Calculated properties

TM predicts that a P atom occupying a S lattice site in In2S2Se in I41md (1 in every 16 substituted) has a net μ_spin per cell of 1 Bohr magnetons and a largest local magnetic moment (spin contribution) of 0.295 Bohr magnetons.

TM predicts that a neutral missing O atom (next to 1 Bi, 1 Ir and 1 Sc) in Sc2IrBiO8 in Cmmm (supercell of 24 atoms) (remark: not the ground state) has a net μ_spin per cell of 2 Bohr magnetons and a largest local magnetic moment (spin contribution) of 1.077 Bohr magnetons.

DFT (PBEsol) predicts that an Au atom occupying a Mg lattice site in Mg6SnO8 in Fm-3m (1 in every 24 substituted) has a net μ_spin per cell of 1 Bohr magnetons and a largest local magnetic moment (spin contribution) of 0.482 Bohr magnetons.

rVV10 predicts that a Ge atom occupying a Ga lattice site (site 2 of 4) in Ga2SeS in P-6m2 (1 in every 24 substituted) (remark: doubtful) has a net μ_spin per cell of 0.250 Bohr magnetons and a largest local magnetic moment (spin contribution) of 0.040 Bohr magnetons.

DFT (PBEsol) gives a Ga atom occupying a Sn lattice site in Fe2MnSnN in P4/mmm (x_Ga = 12.5%) (remark: doubtful: a reported test of magnetic order or of stability may not show what is said of it) a net μ_spin per cell of 19.63 Bohr magnetons and a largest local magnetic moment (spin contribution) of 1.327 Bohr magnetons.

DFT (r2SCAN) gives a neutral missing Tl atom in RbTlS5 in Cm (supercell of 28 atoms) a net μ_spin per cell of 1 Bohr magnetons and a largest local magnetic moment (spin contribution) of 0.166 Bohr magnetons.

LAK gives Ga substituting for Li in ferroelectric LiTaO3 in R3c (1 in 8) (remark: doubtful: the moment doesn't fit the electron count, so bands are partly filled on this k-mesh) a net μ_spin per cell of 0.741 Bohr magnetons and a largest local magnetic moment (spin contribution) of 0.113 Bohr magnetons.

MS-B86bl predicts that Pb substituting for Li in LiNiSO4F in P-1 (1 in 4) (remark: doubtful) has a net μ_spin per cell of 0.292 Bohr magnetons and a largest local magnetic moment (spin contribution) of 1.629 Bohr magnetons.

DFT (r2SCAN) gives Al substituting for Fe in hcp Fe in P63/mmc (1 in 36) (remark: doubtful: the cells may be in different spin or electronic states, so their differences needn't come from the stated change) a net μ_spin per cell of 89.44 Bohr magnetons.

hybrid DFT (HSE06) gives a neutral vanadium antisite on the Ti site in TiTaV2O6 in R3 (supercell of 40 atoms) (remark: doubtful) a net μ_spin per cell of 23 Bohr magnetons and a largest local magnetic moment (spin contribution) of 2.557 Bohr magnetons.

PBEsol+SOC predicts that Cr substituting for Al in β-Al2TiO5 in Cmcm (8.33% Cr) has a net μ_spin per cell of 3 Bohr magnetons, a largest local magnetic moment (spin contribution) of 2.682 Bohr magnetons and a maximum absolute site-resolved orbital moment m_orb of 0.033 Bohr magnetons.

TASK predicts that Mo substituting for Ta in KLa2TaO6 in R3 (1 in 4) has a net μ_spin per cell of 1 Bohr magnetons and a largest local magnetic moment (spin contribution) of 0.829 Bohr magnetons.

DFT (r2SCAN) gives a Re atom occupying a Nb lattice site in LaNbO4 (lanthanum niobate) in I41/a (1 in every 8 substituted) a net μ_spin per cell of 2 Bohr magnetons.

r²SCAN+D3(BJ)-ATM gives a Cd atom occupying a Sc lattice site in wolframite-type scandium tantalate (1 in every 4 substituted) a net μ_spin per cell of 1 Bohr magnetons and a largest local magnetic moment (spin contribution) of 0.198 Bohr magnetons.

DFT (PBEsol) predicts that a Mo atom occupying a vanadium lattice site in VPd3 in Pm-3m (x_Mo = 25%) has a net μ_spin per cell of 5.546 Bohr magnetons and a largest local magnetic moment (spin contribution) of 1.589 Bohr magnetons.

DFT-LDA predicts that a Cl atom occupying an O lattice site in Rb3IrO4 in I4/mmm (x_Cl = 25%) has a net μ_spin per cell of 1 Bohr magnetons and a largest local magnetic moment (spin contribution) of 0.512 Bohr magnetons.

DFT (PBEsol) predicts that a Zr atom occupying an Y lattice site in YSeF (yttrium fluoroselenide) in P-6m2 (1 in every 8 substituted) (remark: doubtful) has a net μ_spin per cell of 0.332 Bohr magnetons and a largest local magnetic moment (spin contribution) of 0.112 Bohr magnetons.

DD-RSH-CAM gives a neutral missing Sr atom (5-fold site) in Sr2ScO3F in P4/nmm (supercell of 28 atoms) a net μ_spin per cell of 2 Bohr magnetons.

hybrid DFT (HSE06) gives a neutral Ir antisite on the Co site in W2Ir3Co3 in P-6m2 (supercell of 24 atoms) (remark: doubtful) a net μ_spin per cell of 11.99 Bohr magnetons.

DFT (PBEsol) predicts that a neutral As antisite on the Al site (site 1 of 3) in Ga4Al3As6Sb in Cm (supercell of 56 atoms) (remark: doubtful) has a net μ_spin per cell of 0.133 Bohr magnetons and a largest local magnetic moment (spin contribution) of 0.014 Bohr magnetons.

r²SCAN+rVV10 predicts that a Mn atom occupying a Hf lattice site in tetragonal perovskite strontium hafnate (1 in every 6 substituted) has a net μ_spin per cell of 3 Bohr magnetons and a largest local magnetic moment (spin contribution) of 2.643 Bohr magnetons.

r²SCAN+D4 predicts that a S atom occupying an As lattice site (next to 2 B) in In2GaBAs4 in Pmm2 (1 in every 16 substituted) has a net μ_spin per cell of 0.926 Bohr magnetons and a largest local magnetic moment (spin contribution) of 0.318 Bohr magnetons.

r²SCAN+rVV10 predicts that a Ni atom occupying a Si lattice site in X1-lutetium oxyorthosilicate (1 in every 4 substituted) has a net μ_spin per cell of 2 Bohr magnetons and a largest local magnetic moment (spin contribution) of 1.209 Bohr magnetons.

TASK gives a Zn atom occupying a Ge lattice site in orthorhombic magnesium germanium nitride (1 in every 8 substituted) a net μ_spin per cell of 1.996 Bohr magnetons and a largest local magnetic moment (spin contribution) of 0.387 Bohr magnetons.

hybrid DFT (HSE06) predicts that Zn substituting for In in InAl4BAs6 in P3m1 (1 in 4) (remark: doubtful: the k-mesh, or the interpolation on it, may be too coarse) has a net μ_spin per cell of 0.000 Bohr magnetons and a largest local magnetic moment (spin contribution) of 0.000 Bohr magnetons.

PBEsol+U gives an Au atom occupying a Mo lattice site in scheelite-type barium molybdate in I41/a (1 in every 4 substituted) a net μ_spin per cell of 3 Bohr magnetons and a largest local magnetic moment (spin contribution) of 0.612 Bohr magnetons.

AK13 predicts that Ni substituting for As in BiAsSe3 in R3m (1 in 7) (remark: doubtful: the moment doesn't fit the electron count, so bands are partly filled on this k-mesh) has a net μ_spin per cell of 2.67 Bohr magnetons and a largest local magnetic moment (spin contribution) of 1.344 Bohr magnetons.

optPBE-vdW predicts that a neutral N interstitial defect in Co2Pt5Ni5 in C2/m (supercell of 36 atoms) (remark: doubtful) has a net μ_spin per cell of 22.78 Bohr magnetons.

rVV10 predicts that a Cl atom occupying an O lattice site (1-fold site) in SeO2 (selenium dioxide) in P212121 (1 in every 16 substituted) has a net μ_spin per cell of 1 Bohr magnetons and a largest local magnetic moment (spin contribution) of 0.200 Bohr magnetons.

DFT (r2SCAN) gives a neutral Sb antisite on the Pd site (site 1 of 4) in Cr2Pd9Sb in P4/mmm (supercell of 24 atoms) (remark: doubtful) a net μ_spin per cell of 14.64 Bohr magnetons.

DFT (r2SCAN) gives Mo substituting for Cu in 3R beta-CuCNS in R3m (1 in 8) a net μ_spin per cell of 1 Bohr magnetons and a largest local magnetic moment (spin contribution) of 0.396 Bohr magnetons.

r²SCAN+D4 predicts that a N atom occupying a S lattice site (site 1 of 5) in HgZn6S5Se2 in Cm (1 in every 15 substituted) (remark: doubtful) has a net μ_spin per cell of 0.234 Bohr magnetons and a largest local magnetic moment (spin contribution) of 0.054 Bohr magnetons.